Calculated properties

* a Si dangling bond (backed by three N) with B in place of the Si near the interface of SiO2 on Si3N4, 6.8 Å into the amorphous Si3N4 from interface 1: HISS (remark: one site in one model; shallow levels aren't counted) equilibrium charge state for E_F = E_VBM of a-Si3N4 0.00 e, equilibrium defect charge in the n-type limit, E_F = E_C of amorphous Si3N4 -2 e